DFT results

r2SCAN+rVV10 gives C₂₆H₃₂N₂O₂ [P1] a ⟨q_Bader⟩(C) of 0.16 e, a ⟨q_Bader⟩(H) of 0.02 e, a ⟨q_Bader⟩(O) of -1.17 e and a ⟨q_Bader⟩(N) of -1.29 e.
r2SCAN meta-GGA predicts that MgNiSn3 [C2/m] has a ⟨q_Bader⟩(Mg) of 1.54 e, a ⟨q_Bader⟩(Ni) of -0.80 e and a ⟨q_Bader⟩(Sn) of -0.25 e.